Calculated properties

crystal; case; method; remark; result
gaseous SiHMeCl2; name: dichloro(methyl)silane; ωB97X-D3(BJ); -; Cl-Si-H angle 108 degrees
gaseous SiHF2Cl⁻; doublet, anion of: chlorodifluorosilane; ωB97X-D3(BJ); the ion is at best metastable; "Cl-Si-H angle 92 degrees; F-Si-F angle 96 degrees; smallest F-Si-H angle 97 degrees; largest F-Si-H angle 106 degrees"